Task: estimate the MACE-MPA-0 (machine-learned potential) result for rhombohedral In2CS (space group R3m).
Answer: volume 21.3 Å3/atom

Q: What does DFT (r2SCAN) give for monoclinic Si6C3SnGe2 (space group Cm)?
A: The volume is 16.5 Å3/atom.

Task: estimate the DFT (PBE) result for Li2Pd3SN8 (space group R-3m).
Answer: volume 10.9 Å3/atom

Q: What does DFT (PBEsol) give for cubic ordered Ba0.75Sr0.25SnO3 (space group Im-3m)?
A: The volume is 14.0 Å3/atom.